α-cristobalite SiO2 (101) with silanol number αOH = 4.9 nm⁻² (single silanols), surface O atom (bonded to H and Si, and to Hf of the adsorbate; donating an H bond to O; 0.1 Å above the adsorbate-free surface's top heavy atom) beside the adsorbed product of the step O-Hf(NEtMe)3* + glycol → O-Hf(NEtMe)2(OCH2CH2OH)* + HNEtMe (earlier: Hf(NEtMe)4 binds at O-H and loses NEtMe as HNEtMe), areal coverage of 0.61 per square nanometer
functional: r2SCAN on r2SCAN+rVV10 geometries
remark: the product may have lower forms
Bader charge of O (ground state): -1.49 e
Bader charge of O (with the core hole, counting its charge): -0.88 e

reduced-density amorphous InGaZnO4 (ρ = 5.24 g cm⁻³), Zn atom (bonded to 4 O; 3.37 Å from the defect) at an O vacancy holding one H (charge +1; as H on metal; the missing O was bonded to 2 Ga and 1 Zn; nearest metals Ga at 1.7 Å, Ga at 1.8 Å, Zn at 3.4 Å, Ga at 3.9 Å and In at 3.9 Å)
functional: r2SCAN
remark: not checked against measurements; a learned potential made the glass; without the cell's charged background, about 0.2 eV higher per unit of positive charge; with the core hole its sign may differ
initial-state Zn 1s binding-energy shift (relative to its element's mean in the defect-free film): -0.17 eV
initial-state Zn 1s binding-energy shift (relative to the same atom without the defect): -0.09 eV

reaction Ru(Me-amd)2(CO)2* + O* → Ru(Me-amd)2(CO)* + CO2* on Ru(10-11), Me-amd: N,N'-dimethylacetamidinate
functional: harmonic transition-state theory on r2SCAN+rVV10//rev-vdW-DF2
remark: the same calculation in rev-vdW-DF2 missed its lab check on barriers; only an estimate, as no saddle converged
log10 of the forward rate constant in s⁻¹ (200 °C, per site at unit coverages): -6.6
log10 of the forward rate constant in s⁻¹ (300 °C, per site at unit coverages): -3.1
log10 of the forward rate constant in s⁻¹ (400 °C, per site at unit coverages): -0.7
log10 of the backward rate constant in s⁻¹ (300 °C, per site at unit coverages): 0.3

a-Si2N2O (NH2: 1.7 nm⁻², OH: 3.4 nm⁻², NH: 3.4 nm⁻²), reaction O-H* + Si2H6 → O-SiH3* + SiH4, A = 1.18 nm², P = 10 Pa
functional: transition-state theory on ωB97M-V//r2SCAN+rVV10
remark: r2SCAN+rVV10 missed its lab check on sticking probabilities; its edge-sharing tetrahedra may be unusually reactive; one patch of a glass that a learned potential made; the slab has a lower form; with estimated vibrations
log10 of the net rate per site in s⁻¹, ignoring competing reactions (150 °C): -14.7
log10 of the net rate per site in s⁻¹, ignoring competing reactions (250 °C): -11.9
log10 of the net rate per site in s⁻¹, ignoring competing reactions (350 °C): -9.9
log10 of the net rate per site in s⁻¹, ignoring competing reactions (450 °C): -8.5

clean Mo(110) surface, reaction [C6H5N]H* + SiH2(NEt2)2 → [C6H5N]SiH2(NEt2)* + HNEt2 (SiH2(NEt2)2 = bis(diethylamino)silane) at a full inhibitor layer of aniline (bound by aniline → C6H6N* + ½ H2; 2.6 per nm²), supercell area of 1.54 nm²
functional: optB88-vdW//r2SCAN+rVV10
remark: not checked against measurements
reaction energy (from the separated reactants to the adsorbed products): -0.41 eV
reaction energy (from the separated reactants to the separated products): 0.00 eV

H-terminated Si(100)-(2×1) (one H per dimer atom), gain peak (mostly the rock of CH3 bonded to C) in the infrared difference spectrum (after less before, reacting groups only, field normal to the surface, 20 cm-1 line width) of the step Si-H* + Hf(NEtMe)4 → Si-NEtMe* + HfH(NEtMe)3, simulation cell of 1.2 nm²
functional: r2SCAN+rVV10
remark: the product may have lower forms
harmonic wavenumber: 1017 cm-1

HfO2 [Pca21], interstitial H next to interstitial H, charge +1, spin 1/2, about C1 symmetry, nucleus: O with 4 Hf at 2.12 to 2.21 Å, 2.55 Å from the atom with the most spin
functional: HSE06
remark: this charge is never the stable one; the electron may be partly the host's own
isotropic ¹⁷O hyperfine coupling a: -15.2 MHz
axial ¹⁷O hyperfine coupling b (A∥ = a + 2b): -4.14 MHz
quadrupole coupling eQVzz/h of ¹⁷O: -1.38 MHz
field-gradient asymmetry η: 0.66
net spin on the atom (in its Voronoi cell): 0.039 electrons
net s spin on the atom (in its PAW sphere): 0.002 electrons

amorphous WO3 with an OH density of 4.1 nm⁻², as a model of native W oxide, reaction [C2H3O2]* + Hf(NMe2)4 → NMe2* + [C2H3O2]Hf(NMe2)3 (Hf(NMe2)4 = tetrakis(dimethylamido)hafnium) at a full inhibitor layer of acetic acid (bound by AcOH + OH* → C2H3O2* + H2O; 3.4 per nm²), A = 1.46 nm², P = 10 Pa
functional: transition-state theory on HSE06-D3(BJ)//r2SCAN+rVV10
remark: not checked against measurements; from a constrained structure, not a true saddle; its electronic state is in doubt; may be too low, as electrons probably enter the slab's coarsely sampled conduction band; one patch of a glass that a learned potential made; with estimated vibrations
log10 of the rate constant of the reaction from the adsorbed state in s⁻¹ (250 °C): -3.3

wurtzite Al0.75Sc0.25N with Mg on 8.33% of the cation sites and Ti on 8.33% of the cation sites, stress-free, one quasi-random Al28Sc12Ti4Mg4N48 cell, single domain
functional: r2SCAN+rVV10
clamped-ion piezoelectric constant e33: -0.53 C/m²
internal-strain part of the piezoelectric constant e33: 3.10 C/m²
clamped-ion elastic constant C33: 356 GPa

single O2 molecule on suspended graphene with a one-ring hexavacancy whose 6 edge carbons are substituted by oxygen, in its physisorption well on the way in
functional: r2SCAN+rVV10
largest displacement of an atom of the sheet: 0.01 Å
net spin moment: 2 μB

amorphous Al2O3 with 7.2 OH per nm², reaction O-H* + Ru(EtCp)2 → O-Ru(EtCp)* + EtCpH (Ru(EtCp)2 = bis(ethylcyclopentadienyl)ruthenium) at a full inhibitor layer of (dimethylamino)trimethylsilane (bound by SiMe3(NMe2) + H* → SiC3H9* + C2H7N; 2.7 per nm²), less one molecule per cell,, 1.11 nm² cell, gas at 10 Pa
functional: transition-state theory on HSE06-D3(BJ)//r2SCAN+rVV10
remark: not checked against measurements; one patch of a glass that a learned potential made; the slab has a lower form; with estimated vibrations
Arrhenius activation energy of desorption of the gaseous product (250 °C): 1.14 eV
log10 of the rate constant of desorption of the gaseous product in s⁻¹ (250 °C): 9.2

otherwise clean Si0.75Ge0.25(001)-2×1, strained to the lattice of Si (−1.0%), reaction H* + H* → H2(g) (recombinative desorption) at neighbouring atoms of two dimers in one row (Si-H and Si-H), 2.36 nm² cell
functional: r2SCAN+rVV10
remark: this method missed its lab check on barriers; one random arrangement of the alloy
activation barrier: 1.97 eV
reverse barrier (from the adsorbed products): 0.26 eV